At the rev-vdW-DF2 level, solid Rh(C6H10)(C5H5) (C6H10 has SMILES C=CCCC=C) (molecular crystal, space group Pc, 2 formula units per primitive cell, hypothetical packing copied from the Co analogue, an ordered model of a disordered crystal) shows a density of 1.750 g/cm³ and a lattice constant along the unique axis of 12.792 Å.

According to r²SCAN+rVV10, Mg-doped, O-deficient tetragonal ZrO$_2$ (P42/nmc) with Mg on 3.12% of cation sites and compensating vacancies on 1.56% of O sites (lattice-matched to the polar phase's (111) plane under -1% biaxial strain, own minimum-energy orientation, cation disorder from a single Zr$_{31}$MgO$_{63}$ SQS) has a density of 6.009 g/cm³ and an effective polar phonon frequency of 207 cm-1.

According to r²SCAN+rVV10, tetragonal (P42/nmc) HfO2 with Al on 3.12% of the cation sites and V on 3.12% of the cation sites (stress-free, one quasi-random Hf30AlVO64 cell) (remark: the tetragonal cell is distorted, and is tetragonal only on average) has a density of 10.174 g/cm³ and an effective polar phonon frequency of 204 cm-1.

At the r²SCAN+rVV10 level, polar o-HfO$_2$ co-doped with cation-site V (6.25%) and anion-site N (3.12%) (relaxed lattice parameters and positions (zero stress), one Hf$_{30}$V$_2$O$_{62}$N$_2$ SQS, no configurational averaging) shows a density of 10.187 g/cm³ and an effective polar phonon frequency of 301 cm-1.

At the r²SCAN+rVV10 level, the P21/c monoclinic phase of Hf$_{0.5}$Zr$_{0.5}$O$_2$ with Ge dopants occupying 6.25% of cation sites (lattice-matched to the polar phase's (111) plane under 0% biaxial strain, own minimum-energy orientation, cation disorder from a single Hf$_{15}$Zr$_{15}$Ge$_2$O$_{64}$ SQS) (remark: the monoclinic phase is strongly distorted) shows a density of 7.738 g/cm³ and an effective polar phonon frequency of 273 cm-1.

According to r²SCAN+rVV10, wurtzite Zn0.67Mg0.33O with Ti on 2.08% of the cation sites and compensating vacancies on 2.08% of the cation sites (stress-free, one quasi-random Zn30Mg16TiO48 cell) has a density of 4.661 g/cm³, an effective polar phonon frequency (perpendicular to c) of 433 cm-1 and an effective polar phonon frequency (along c) of 389 cm-1.

At the rev-vdW-DF2 level, solid Zr(C5Me5)(C7H15N2)(Me)2 (C7H15N2 has SMILES CCN=C[N-]C(C)(C)C) (molecular crystal, space group P21/c, 4 formula units per primitive cell, an ordered model of a disordered crystal) shows a density of 1.310 g/cm³ and a lattice constant along the unique axis of 11.533 Å.

According to r²SCAN+rVV10, In-doped, O-deficient tetragonal HfO$_2$ (P42/nmc) with In on 6.25% of cation sites and compensating vacancies on 1.56% of O sites (lattice-matched to the polar phase's (001) plane under 0% biaxial strain, own minimum-energy orientation, cation disorder from a single Hf$_{30}$In$_2$O$_{63}$ SQS) (remark: the tetragonal cell is distorted, and is tetragonal only on average) has a density of 10.246 g/cm³ and an effective polar phonon frequency of 245 cm-1.

According to r²SCAN+rVV10, polar orthorhombic (Pca21) ZrO2 with Sr on 3.12% of the cation sites and compensating vacancies on 1.56% of the O sites ((001) film at 0% biaxial strain, one quasi-random Zr31SrO63 cell) has a density of 5.961 g/cm³ and an effective polar phonon frequency of 300 cm-1.

At the r²SCAN+rVV10 level, Dy-doped m-ZrO$_2$ (P21/c), 18.8 cat% Dy, with 4.69% compensating O vacancies (relaxed lattice parameters and positions (zero stress), one Zr$_{26}$Dy$_6$O$_{61}$ SQS, no configurational averaging) shows a density of 6.222 g/cm³ and an effective polar phonon frequency of 334 cm-1.

At the r²SCAN+rVV10 level, vacancy-compensated Er-doped Pca2₁ Hf$_{0.5}$Zr$_{0.5}$O$_2$, Er on 12.5% of cation sites and vacancies on 3.12% of O sites (relaxed lattice parameters and positions (zero stress), one Hf$_{14}$Zr$_{14}$Er$_4$O$_{62}$ SQS, no configurational averaging) shows a density of 8.266 g/cm³ and an effective polar phonon frequency of 287 cm-1.

According to r²SCAN+rVV10, vacancy-compensated La-doped Pca2₁ Hf$_{0.5}$Zr$_{0.5}$O$_2$, La on 6.25% of cation sites and vacancies on 1.56% of O sites ((001) thin film under +1% biaxial strain, one quasirandom Hf$_{15}$Zr$_{15}$La$_2$O$_{63}$ supercell) has a density of 7.986 g/cm³ and an effective polar phonon frequency of 286 cm-1.

According to DFT (PBEsol), randomly placed Si atoms on Ni sites in NiSi2 (Fm-3m) (2.9 per 100 lattice sites, or 9% of the Ni sites) has a density of 4.66 g/cm³ and a volume change from the perfect crystal with as many sites (uncertain by 0.5 points or more) of 2.2 %.

At the r²SCAN+rVV10 level, wurtzite AlN with Y on 25% of the cation sites, with the dopants filling adjacent basal planes in turn (stress-free, Al36Y12N48 cell) shows a density of 3.879 g/cm³.

According to DFT (PBEsol), Ni randomly substituted for Si in orthorhombic NiSi (Pnma, orthorhombic) (Si-site fraction 12%, overall site fraction 6.2/100) (remark: many defects may have changed form on relaxing; a cell changed shape, which a film might not allow; not fully relaxed) has a density of 6.47 g/cm³ and a volume change from the perfect crystal with as many sites (uncertain by 0.5 points or more) of -1.8 %.

According to r²SCAN+rVV10, the P21/c monoclinic phase of Hf$_{0.5}$Zr$_{0.5}$O$_2$ with Si dopants occupying 6.25% of cation sites (relaxed lattice parameters and positions (zero stress), one Hf$_{15}$Zr$_{15}$Si$_2$O$_{64}$ SQS, no configurational averaging) has a density of 7.704 g/cm³ and an effective polar phonon frequency of 353 cm-1.

At the r²SCAN+rVV10 level, Er-doped, O-deficient tetragonal Hf$_{0.5}$Zr$_{0.5}$O$_2$ (P42/nmc) with Er on 6.25% of cation sites and compensating vacancies on 1.56% of O sites (lattice-matched to the polar phase's (111) plane under +2% biaxial strain, own minimum-energy orientation, cation disorder from a single Hf$_{15}$Zr$_{15}$Er$_2$O$_{63}$ SQS) (remark: the tetragonal cell is distorted, and is tetragonal only on average) shows a density of 8.202 g/cm³ and an effective polar phonon frequency of 230 cm-1.

At the r²SCAN+rVV10 level, amorphous-phase HfO$_2$ (remark: a learned potential made the glass) shows a density of 9.71 g/cm³.

According to r²SCAN+rVV10, wurtzite ZnO with Na on 8.33% of the cation sites and Al on 8.33% of the cation sites (stress-free, one quasi-random Zn40Na4Al4O48 cell) has a density of 5.256 g/cm³, an effective polar phonon frequency (perpendicular to c) of 392 cm-1 and an effective polar phonon frequency (along c) of 368 cm-1.

According to rev-vdW-DF2, solid Co(C12H13)2 (C12H13 has SMILES Cc1cc2c(C)ccc(C)[c-]2c1) (molecular solid, space group: P$\bar{1}$, formula units per primitive cell: 1) has a density of 1.314 g/cm³.

At the rev-vdW-DF2 level, solid Fe(C5H4Me)2 (molecular crystal, space group P21/c, 4 formula units per primitive cell) shows a density of 1.515 g/cm³ and a lattice constant along the unique axis of 7.394 Å.

At the r²SCAN+rVV10 level, the P21/c monoclinic phase of HfO$_2$ with Si dopants occupying 18.8% of cation sites (relaxed lattice parameters and positions (zero stress), one Hf$_{26}$Si$_6$O$_{64}$ SQS, no configurational averaging) (remark: the monoclinic phase is strongly distorted) shows a density of 9.173 g/cm³ and an effective polar phonon frequency of 331 cm-1.

At the r²SCAN+rVV10 level, the P21/c monoclinic phase of HfO$_2$ with Te dopants occupying 12.5% of cation sites (relaxed lattice parameters and positions (zero stress), one Hf$_{28}$Te$_4$O$_{64}$ SQS, no configurational averaging) shows a density of 9.648 g/cm³ and an effective polar phonon frequency of 313 cm-1.

According to r²SCAN+rVV10, wurtzite GaN with Lu on 33.3% of the cation sites ((0001) film at +3% biaxial strain, one quasi-random Ga32Lu16N48 cell) has a density of 7.484 g/cm³, an effective polar phonon frequency (perpendicular to c) of 471 cm-1 and an effective polar phonon frequency (along c) of 390 cm-1.